Q: What does r²SCAN give for a 2D sheet of GeS (-2.4% equibiaxial in-plane strain)?
A: The mean electron mass is 0.57 m_e.

Q: What does DFT-LDA give for ordered Sn<sub>0.5</sub>Si<sub>0.5</sub>O<sub>2</sub> (space group F-43m)?
A: The mean electron mass is 0.51 m_e.

Task: estimate the GGA-PBEsol result for HfGe2SiO8 (space group Pmmm).
Answer: mean electron mass 0.34 m_e

Q: What does r²SCAN give for ordered AlTa<sub>0.5</sub>Nb<sub>0.5</sub>O<sub>4</sub> (space group Cm) (biaxial ε<sub>∥</sub> = -3%, (001) plane) (remark: doubtful)?
A: The mean electron mass is 3.48 m_e.

Task: estimate the DFT-LDA result for lithium niobite (NbLiO<sub>2</sub>) (at a pressure of 1.5 GPa).
Answer: mean electron mass 1.59 m_e

Q: What does GGA-PBE give for Os<sub>2</sub>P<sub>2</sub>NF (space group Pc)?
A: The mean electron mass is 1.07 m_e.

Task: estimate the revTPSS result for PbTiBa<sub>2</sub>O<sub>6</sub> (space group Fm-3m).
Answer: mean electron mass 0.36 m_e

Q: What does PW91 give for a 2D sheet of NaSbBr<sub>4</sub>?
A: The mean electron mass is 0.47 m_e.